Calculated properties

When a niobium–chlorine defect pair (Nb_Zr–Cl_O) in monoclinic zirconium dioxide (charge -1, spin 1/2, on the O site with 3 Zr at a mean 2.09 Å, about C1 symmetry, nucleus: Zr with 6 O at 2.03 to 2.26 Å and 1 Cl at 2.61 Å, 3.62 Å from the atom with the most spin) is calculated with r2SCAN on HSE06 geometries (remark: hardly checked against measurements for such a metal; the isotropic part is numerically unsure by about 3 MHz; the isotropic part lacks core polarization; in a test radical the isotropic part was over 25% off the all-electron value), the isotropic ⁹¹Zr hyperfine coupling a is -10.7 MHz.